Computed values

| Crystal | Symmetry | System | Functional | Remark | Defect formation enthalpy ΔHf [eV] |
|---|---|---|---|---|---|
| Y3Pd12Ag | P4/mmm | neutral Pd monovacancy (site 1 of 5), 32-atom supercell, elemental reference states | hybrid DFT (HSE06) | doubtful: it includes the strain energy of another functional's geometry | 1.87 |
| Co8NiB2Si4 | I-42m | neutral B monovacancy, 30-atom supercell, elemental reference states | DFT (r2SCAN) | - | 1.98 |
| CaNi3Al2 | P6/mmm | neutral Ca vacancy, 36-atom cell, from the pure elements | DFT-LDA | doubtful: it includes the strain energy of another functional's geometry | 2.68 |
| In9Sn2Bi | P4/mmm | neutral In-on-Sn antisite, 24-atom supercell, elemental reference states | DFT-LDA | doubtful: it includes the strain energy of another functional's geometry | -0.14 |